Computed values

Crystal, Symmetry, Functional, Result
Ni₂Pt₃Cu, P4/mmm, DFT (r2SCAN), modulus of the copper nuclear quadrupole coupling e²Qq/h 3.21 MHz; highest pure quadrupole resonance frequency of copper 1.61 MHz
La13Al2, P-1, DFT (r2SCAN), net spin moment 0.05 μB/atom
Cs3Sr2SnBr9, P-3m1, r²SCAN+rVV10, enthalpy of formation -1.94 eV per atom
PbAc₂CoO₆, P2₁/c, r²SCAN+U, net spin moment 0.00 μB/atom